{"compound": "a-InGaZnO₄ at a low density of 5.24 g/cm³", "system": "O atom (bonded to 1 In, 1 Ga and 1 Zn; to 1 In and 2 Ga without the defect; 3.10 Å from the defect) at an O vacancy holding two H (charge +2; as one H on metal and a hydroxyl; the missing O was bonded to 2 Ga and 1 Zn; nearest metals Ga at 1.7 Å, Ga at 1.9 Å, In at 4.0 Å, Ga at 4.0 Å and Zn at 4.2 Å)", "method": "LAK on r2SCAN geometries", "remark": "such values missed their lab check; a learned potential made the glass", "oxygen-17 quadrupolar coupling C_Q [MHz]": -3.61}